monoclinic Cu₃Ni₂Y₂(100) [No. 12], 8.8-Å-thick slab / DFT-LDA / calculated band gap: 0.0 eV
tetragonal ordered W₀.₇₅Mo₀.₂₅(100) [No. 139], 6.7-Å-thick slab / HSE12s / calculated band gap: 0.0 eV